Simulation summary

formula  symmetry  case  functional  remark  ΔE vs. Cmc21 order [meV per atom]
BaCaHgP2  P1  P1 order with 64% unlike pairs  LC-ωPBE  doubtful: it includes the strain energy of another functional's geometry  89.48